Q: What does transition-state theory on ωB97M-V//r2SCAN+rVV10 give for the reaction SiMe2(nOct)(NMe2) → SiMe2(nOct)* + NMe2* (SiMe2(nOct)(NMe2) = (dimethylamino)dimethyl(octyl)silane) on a-Al2O3 (7.2 OH/nm²) (A = 2.22 nm², P = 10 Pa) (remark: r2SCAN+rVV10 missed its lab check on sticking probabilities; a lower path may exist; crowded by its periodic images; one patch of a glass that a learned potential made; the slab has a lower form; with estimated vibrations)?
A: The log10 of the rate constant of the reaction from the adsorbed state in s⁻¹ (250 °C) is -10.0.

Task: estimate the r2SCAN result for the As(O) defect in B-Ta2O5 (8f site, 2-fold Ta coordination, ⟨d⟩ = 1.92 Å).
Answer: Bader charge of the As atom (defect charge +5) 1.86 e, Bader charge of the As atom (defect charge +3) 0.98 e and Bader charge of the As atom (defect charge -1) -0.76 e